crystal  system  method  remark  ground-state IAO charge of Al [e]
amorphous SiO2 with an amorphous Al2O3 overlayer  Al atom (bonded to 4 O at 1.71 to 1.82 Å; 2.8 Å from the defect's centre; 3.0 Å into the amorphous Al2O3 from the interface) at an O vacancy with added H (charge +1; 0.3 Å into the amorphous Al2O3 from the interface) in a stack  HSE06  one small model of the interface; includes a wider rearrangement of the stack  1.38